{"formula": "VCr", "sg": "No. 221", "xc": "GGA-PBEsol", "K0 [GPa]": 239}
{"formula": "Hf3NbCo8", "sg": "No. 160", "xc": "r2SCAN meta-GGA", "largest atom-resolved magnetic moment [Bohr magnetons]": 1.45, "magnetization [T]": 0.67, "modulus of the electron spin polarization P(EF) [%]": 29, "E(lowest non-FM order) − E(FM) [meV per magnetic atom]": 11}
{"formula": "Nb6AuSb", "sg": "Pm-3", "case": "(210) surface", "xc": "r2SCAN meta-GGA", "surface energy σ [J/m^2]": 2.0}
{"formula": "barytocalcite BaCa(CO3)2", "xc": "the study of doping limits (r2SCAN, against HSE06's band edges)", "upper limit of the Fermi level under n-type doping, measured down from the CBM [eV]": 2.14}
{"formula": "CrTiSbO6", "sg": "No. 102", "xc": "r2SCAN+U", "largest atom-resolved magnetic moment [Bohr magnetons]": 2.43, "magnetization [T]": 0.00, "E(lowest non-FM order) − E(FM) [meV per magnetic atom]": -3}
{"formula": "Zn2Sn2Sb3P", "sg": "No. 5", "xc": "HSE06 hybrid DFT", "volume [Å3/atom]": 29}
{"formula": "Ca2Sn2As3P(101) surface", "sg": "No. 5", "xc": "r2SCAN+rVV10", "surface energy σ [J/m^2]": 0.6}
{"formula": "La4Bi2Te(001) surface", "sg": "No. 139", "case": "slab: large", "xc": "RPBE", "adsorption energy of atomic oxygen at the GGA-RPBE level [eV]": -1.175, "ΔE_ads(OOH) at the RPBE level [eV]": 2.19, "RPBE-calculated ΔE_ads(O) − ΔE_ads(OOH) [eV]": -3.36}
{"formula": "Ba2ZnS3", "sg": "No. 62", "xc": "r2SCAN+rVV10", "K0 [GPa]": 50}
{"formula": "InAlO3", "sg": "No. 194", "xc": "r2SCAN meta-GGA", "calculated band gap [eV]": 3.0}
{"formula": "Gd8Lu7IrO24", "sg": "P-1", "xc": "r2SCAN meta-GGA", "modulus of rigidity [GPa]": 72, "Young's modulus of elasticity [GPa]": 189}
{"formula": "AgBi3Te5", "sg": "No. 156", "case": "neutral vacant Te site, Te-rich", "xc": "r2SCAN+rVV10", "defect formation energy [eV]": 1.3}
{"formula": "LuPd2Ge", "sg": "Pnma", "xc": "r2SCAN meta-GGA", "elongation of the equilibrium crystal habit": 1.02, "ECS flatness": 1.07, "Wulff area fraction of the main facet family [%]": 20, "weighted surface energy of the Wulff shape [J/m^2]": 1.405, "formation energy E_f of 5 nm NPs [eV per atom]": -0.715, "Wadell sphericity of the Wulff polyhedron": 0.96}
{"formula": "MgIn3(111) surface", "sg": "No. 221", "xc": "r2SCAN+rVV10", "surface energy σ [J/m^2]": 0.6}
{"formula": "Ga5As3Te3", "sg": "No. 7", "xc": "r2SCAN+rVV10", "volume [Å3/atom]": 26}
{"formula": "La4Ga6O15", "sg": "No. 46", "xc": "r2SCAN meta-GGA", "K0 [GPa]": 130}
{"formula": "Rb2NaAu2(11-1) surface", "sg": "No. 15", "xc": "r2SCAN meta-GGA", "OOH adsorption energy (r2SCAN) [eV]": 1.97}
{"formula": "NbNi4", "sg": "Imma", "case": "(105) surface", "xc": "RPBE", "adsorption energy of atomic hydrogen at the GGA-RPBE level [eV]": -0.55, "adsorption energy of atomic sulfur at the GGA-RPBE level [eV]": -2.45, "RPBE adsorption energy difference E_ads(H) − E_ads(S) [eV]": 1.90}
{"formula": "Ra3Sb4(111) surface", "sg": "No. 43", "xc": "r2SCAN+rVV10", "surface energy σ [J/m^2]": 0.5}
{"formula": "Sc5Se4", "sg": "No. 87", "xc": "r2SCAN+rVV10", "modulus of rigidity [GPa]": 26, "Young's modulus of elasticity [GPa]": 68}
{"formula": "MgAl2O4(100) surface", "sg": "No. 14", "observed": "MgAl2O4 (spinel, Fd-3m): mean surface energy 1.8 J/m² (surface enthalpy, derived indirectly, oxide melt solution calorimetry)", "xc": "r2SCAN meta-GGA", "surface energy σ [J/m^2]": 0.9}
{"formula": "CuHgSI", "sg": "No. 33", "xc": "r2SCAN meta-GGA", "K0 [GPa]": 36}
{"formula": "antiperovskite Fe3RhN(310) surface", "xc": "r2SCAN meta-GGA", "WF [eV]": 4.2}
{"formula": "Zr3Te2S4(0001) surface", "sg": "No. 164", "xc": "r2SCAN meta-GGA", "WF [eV]": 5.2}
{"formula": "Ag2Al2Te3S", "sg": "No. 5", "xc": "HSE06+D3", "magnetization M [μ_B/atom]": 0.0}
{"formula": "Rh4GaGe3", "sg": "R3", "xc": "r2SCAN meta-GGA", "volume [Å3/atom]": 14}
{"formula": "Mn2Fe7", "sg": "No. 164", "xc": "r2SCAN meta-GGA", "formation energy [eV per atom]": 0.1}
{"formula": "Cu2BeGeTe4", "sg": "I-4", "xc": "HSE06+D3", "calculated band gap [eV]": 0.9}
{"formula": "zincblende CdSe(110) surface", "observed": "CdSe (phase not stated): ionisation energy 6.62 eV (single crystal, (110) face, 1x1 surface)", "xc": "r2SCAN meta-GGA", "E_vac − E_VBM [eV]": 6.0}
{"formula": "Ho2Ni2Bi(010) surface", "sg": "No. 65", "xc": "the study of adsorption in HSE06+D4 (starting from r2SCAN's structures)", "OH adsorption energy (HSE06+D4) [eV]": -1.89, "chlorine adsorption energy E_ads at the HSE06-D4 level [eV]": -2.45, "difference in adsorption energies (Cl minus OH) at the HSE06-D4 level [eV]": -0.57}
{"formula": "La2ZrO5", "sg": "No. 62", "xc": "HSE06 hybrid DFT", "calculated band gap [eV]": 5.5}
{"formula": "Zr27Ti26MoC54", "sg": "P-1", "xc": "r2SCAN meta-GGA", "volume [Å3/atom]": 12}